DFT results

Formula & System & Method & Quadrupole coupling eQVzz/h of ²⁷Al [MHz] & Net spin on the atom (in its Voronoi cell) [electrons] \\
\hline
wurtzite AlN & Al-site Zn paired with Al-site Zr, charge +1, spin 1/2, about Cs symmetry, nucleus: Al with 4 N at 1.87 to 1.90 Å, 1.9 Å from the atom with the most spin & DD-PBE0 on HSE06 geometries & 4.65 & -0.002 \\